Calculated properties

We ran r²SCAN+U on CoCaF₄ (space group I4₁/a) and found that its distance to the convex hull is 25 meV per atom and its D_calc is 3.87 g/cm3. We ran r2SCAN on B2 PdLi and found that its Pd 4d partial density of states at the Fermi level per eV per Pd atom is 0.25.